Simulation summary

Crystal & Case & Theory & Remark & O K-edge onset energy (σ = 0.25 Mb) [eV] & Centre of gravity of the oxygen K-edge X-ray absorption spectrum over 528–548 eV [eV] & O K-edge XANES peak energy (peak 1 of 3) [eV] & O K-edge XAS peak position (peak 2 of 3) [eV] & O K-edge absorption peak energy (3rd of 3 peaks) [eV] \\
\hline
amorphous InGaZnO$_{4}$ quenched at 270 K/ps & O atom (neighbours Ga at 1.80 Å (which has 4 O), Ga at 1.94 Å (4 O), In at 2.11 Å (5 O)), defect-free, quenched sample 6, rearranged to a lower form, 1 eV broadening, energy scale calibrated to ZnO's measured peak & r²SCAN with half a core hole & such values missed their lab check; a learned potential made the glass & 532.24 & 539.17 & 535.8 & 539.3 & 545.3 \\